DFT results

monoclinic HfO2 in P21/c, La on Hf's site next to Zr on Hf's site, charge +1, spin 1, about C1 symmetry, nucleus: Hf with 7 O at 2.00 to 2.30 Å, 3.98 Å from the atom with the most spin / DD-PBE0 on HSE06 geometries (remark: the isotropic part lacks core polarization) / A_iso(¹⁷⁷Hf): -11.3 MHz / dipolar ¹⁷⁷Hf hyperfine coupling constant T (A∥ = a_iso + 2T): 0.59 MHz